Calculated properties

At the r²SCAN level, Co2SiV (space group #194) shows an E_form of -0.3 eV per atom.